orthorhombic ordered Mg0.5Cd0.5P2 (space group F222) | r²SCAN | total magnetic moment per atom: 0.0 Bohr magnetons per atom
hexagonal Hg2TaNbH2S4 (space group P-6m2) | HSE | theoretical minimum direct band gap: 0.64 eV
rhombohedral LiInTe2 (lithium indium ditelluride) (space group R-3m) | r2SCAN+rVV10 | theoretical energy gap: 0.0 eV [expt.: LiInTe2 (tetragonal, I-42d): band gap 1.5 eV (direct)]
orthorhombic ScW2N4 (space group Pnnm) | r²SCAN | volume per atom: 11 Å^3/atom
orthorhombic Sc3MgAl7Ge (space group Pmmm) | r²SCAN | total magnetic moment per atom: 0.0 Bohr magnetons per atom
In2C3Te3 (space group P-3m1) | r2SCAN+rVV10 | B_0: 47 GPa
orthorhombic TiSnO4 (space group Cmmm) | r²SCAN | electronic contribution to the dielectric constant from r2SCAN: 5.24
ternary skutterudite Ge3Ir2Se3 (space group R-3) | HSE | theoretical minimum direct band gap: 1.44 eV